YAlN₂ [Pna2₁]
functional: r2SCAN with independent particles and HSE06's gap, where absorption reaches 1 per μm
remark: by direct transitions alone, 0.57 eV above the indirect gap
photon energy at which absorption reaches 1 per μm: 4.08 eV

Cu₂GeTeS₂ [Imm2]
functional: HSE06 hybrid DFT
magnetic moment: 0.0 μB/atom